{"compound": "polar orthorhombic Hf0.5Zr0.5O2 (space group Pca2_1) with 6.25% of the cations replaced by Ca and 6.25% by W", "system": "stress-free, one quasi-random Hf14Zr14Ca2W2O64 cell, uniform polarization reversal with oxygen crossing the cation planes, through Pbcm", "method": "r²SCAN+rVV10", "average anion displacement relative to the cations [Å]": 0.703, "path-averaged effective charge of an anion [e]": -2.02}
{"compound": "tetragonal (P42/nmc) ZrO2 with Y on 6.25% of the cation sites and F on 3.12% of the anion sites", "system": "stress-free, one quasi-random Zr30Y2O62F2 cell", "method": "DFT-LDA", "remark": "the same calculation in r2SCAN+rVV10 missed its lab check", "energy relative to the polar o-phase (Pca2_1) [meV per formula unit]": 9.6}